formula & space group & functional & energy of formation [eV per atom] \\
\hline
Y5Si3 & P63/mcm & HSE06 & -0.80 \\